Simulation summary

## GaAlSb2 (space group R3m, No. 160), neutral antimony vacancy (next to 1 Al and 3 Ga), 28-atom cell, chemical potentials of the pure elements
PBE+D3(BJ) results
remark: doubtful: it includes the strain energy of another functional's geometry
formation energy E_f: 2.85 eV